Calculated properties

crystal	symmetry	functional	result
PuBr4	C2/m	r²SCAN+rVV10 shifted to the HSE06 gap	static index of refraction (electronic only) 2.27; ε_∞ 5.14; real refractive index (589 nm) 2.59; optical birefringence (λ → ∞) 0.243; birefringence (λ = 589 nm) 0.387; direct absorption onset at α = 1 μm⁻¹ 1.64 eV
Cs₃N₄H₁₂F₃	I4̄3d	r²SCAN	B/G ratio 2.64; longitudinal acoustic velocity 3.35 km/s; transverse sound velocity 1.68 km/s; mean sound speed 1.88 km/s; θ_D 243 K; theoretical minimum κ_L 0.70 W/(m·K)
rock-salt NbC	Fm-3m	r²SCAN	interband imaginary permittivity ε″ at 3 eV 8.7; interband imaginary permittivity ε″ at 5 eV 13
InTaHf₂C₂	P6₃/mmc	r²SCAN	optical reflectivity R at 450 nm 47 %; optical reflectivity R at 550 nm 55 %; optical reflectivity R at 633 nm 54 %; optical reflectivity R at 650 nm 54 %
Pt₂PdFeO₆	Cmmm	r²SCAN+U shifted to the HSE06 gap	static index of refraction (electronic only) 2.82; ε_∞ 7.93; real refractive index (589 nm) 3.16; optical birefringence (λ → ∞) 0.115; birefringence (λ = 589 nm) 0.341; direct absorption onset at α = 1 μm⁻¹ 2.25 eV
BiZnCa₂As	P2₁/m	r²SCAN+rVV10	shear modulus G 18.6 GPa; modulus of elasticity in tension 47.5 GPa; negative ratio of transverse to axial strain 0.28; mass density 5.10 g/cm3; bulk modulus B 32.6 GPa; Ranganathan–Ostoja-Starzewski anisotropy index 2.2
MoW₃Se₆S₂	P3m1	r²SCAN+rVV10	shear modulus G 38.7 GPa; modulus of elasticity in tension 93.6 GPa; negative ratio of transverse to axial strain 0.21; mass density 8.21 g/cm3; bulk modulus B 39.8 GPa; Ranganathan–Ostoja-Starzewski anisotropy index 4.8
HoAgKCl₅	C2/c	r²SCAN+rVV10	atomic volume 28 A^3/atom